V5MnSi2 (P-4m2), neutral V-on-Mn antisite, 32-atom cell, from the pure elements; GGA-PBEsol; formation enthalpy: 0.60 eV
Ag3PdLa4 (Pmm2, #25), neutral silver antisite on the lanthanum site (AgLa) (next to 3 Ag and 4 Pd), 32-atom supercell, referenced to the pure elements; r²SCAN; formation enthalpy: 1.15 eV
YRu2Zn2C (P4/mmm), neutral Zn interstitial, 24-atom cell, from the pure elements; PET-OMAD-S (machine-learned potential); formation enthalpy: 2.54 eV
AlGa4In3Sb8 (Pm, #6), neutral native indium interstitial (In_i), 32-atom supercell, referenced to the pure elements; BLYP+D3 (remark: doubtful: it includes the strain energy of another functional's geometry); formation enthalpy: 2.64 eV
Al2Ga2BAs5 (Cm, #8), neutral native boron interstitial (B_i), 30-atom supercell, referenced to the pure elements; HSE (remark: doubtful: it includes the strain energy of another functional's geometry); formation enthalpy: 2.07 eV
Al6P2As3Sb (Pmm2, #25), neutral vacancy on the aluminum sublattice (VAl) (site 2 of 6), 24-atom supercell, referenced to the pure elements; HSE (remark: doubtful: it includes the strain energy of another functional's geometry); formation enthalpy: 5.30 eV
Sc3AsS2 (Immm, #71), neutral native arsenic interstitial (As_i), 30-atom supercell, referenced to the pure elements; r2SCAN+rVV10; formation enthalpy: 3.99 eV
AuK5I4 (I4/mmm, #139), neutral vacancy on the potassium sublattice (VK) (next to 4 Au and 2 I), 30-atom supercell, referenced to the pure elements; SCAN+rVV10 (remark: doubtful: it includes the strain energy of another functional's geometry); formation enthalpy: 4.43 eV
Ga4In3Sb7 (P1, #1), neutral native antimony interstitial (Sb_i), 28-atom supercell, referenced to the pure elements; r²SCAN (remark: doubtful: it includes the strain energy of another functional's geometry); formation enthalpy: 3.48 eV
In4Se3S, neutral vacancy on the indium sublattice (VIn) (site 3 of 8) in a sheet, 32-atom supercell, referenced to the pure elements; MACE-MPA-0 (machine-learned potential) (remark: doubtful: the cells may differ in a second way, such as a distortion that only some of them made, so their differences needn't come from the stated change); formation enthalpy: 2.07 eV
IrPd3 (I4/mmm), neutral O interstitial, 32-atom cell, Ir-rich; r²SCAN; formation enthalpy: 1.10 eV
Ir7Nb (Fm-3m, #225), neutral carbon at an interstitial site (C_i), in the iridium-rich limit, using a cell of 32 atoms; PET-OMAD-S (machine-learned potential); formation enthalpy: 2.38 eV
Y2Sc3InN6 (P2/m), neutral N vacancy (next to 2 Sc and 4 Y), 24-atom cell, from the pure elements; PET-OMAD-S+D3(BJ) (machine-learned potential); formation enthalpy: 4.36 eV
Cu3Ni (P4/mmm, #123), neutral oxygen at an interstitial site (O_i), in the nickel-rich limit, using a cell of 32 atoms; HSE (remark: doubtful: it includes the strain energy of another functional's geometry); formation enthalpy: 0.93 eV
AgZrHf2N (P4/mmm, #123), neutral vacancy on the silver sublattice (VAg), 30-atom supercell, referenced to the pure elements; MACE-MPA-0 (machine-learned potential); formation enthalpy: 2.38 eV
SnGeSi6 (P3m1, #156), neutral vacancy on the germanium sublattice (VGe), 32-atom supercell, referenced to the pure elements; DFT-LDA (remark: doubtful: it includes the strain energy of another functional's geometry); formation enthalpy: 3.42 eV
VY2AsO8 (I-4m2, #119), neutral vacancy on the oxygen sublattice (v_O) (next to 1 V), 36-atom supercell, referenced to the pure elements; r²SCAN; formation enthalpy: 5.78 eV
γ-VH2 (Fm-3m), neutral O interstitial, 24-atom cell, V-rich; GGA-PBEsol; formation enthalpy: -0.97 eV
Ag6Au8Pt (R-3, #148), neutral platinum antisite on the gold site (PtAu) (next to 5 Ag, 7 Au and 1 Pt), 30-atom supercell, referenced to the pure elements; vdW-DF2 (remark: doubtful: it includes the strain energy of another functional's geometry); formation enthalpy: -0.14 eV
Cd3Zn2Se4Te (Imm2), neutral Cd vacancy (next to 2 Se and 2 Te), 30-atom cell, from the pure elements; GGA-PBEsol (remark: doubtful: it relaxed to a cell whose proportions differ from the given one's by over 8%); formation enthalpy: 2.05 eV
Ta4NbMo2C7 (Cm), neutral Mo-on-Ta antisite (site 3 of 4), 42-atom cell, from the pure elements; HSE (remark: doubtful: it includes the strain energy of another functional's geometry); formation enthalpy: 1.51 eV
ZrNbTe4 (C2/m), neutral Zr-on-Nb antisite, 36-atom cell, from the pure elements; SG4 (remark: doubtful: it includes the strain energy of another functional's geometry); formation enthalpy: -1.54 eV
Al3Cu3Ni2 (P-62m, #189), neutral vacancy on the copper sublattice (VCu), 24-atom supercell, referenced to the pure elements; HSE (remark: doubtful: it includes the strain energy of another functional's geometry); formation enthalpy: 1.08 eV
Ga8Te4SeS3 (Pm, #6), neutral hydrogen at an interstitial site (H_i), 32-atom supercell, referenced to the pure elements; PET-OMat-S+D3(BJ) (machine-learned potential); formation enthalpy: 0.76 eV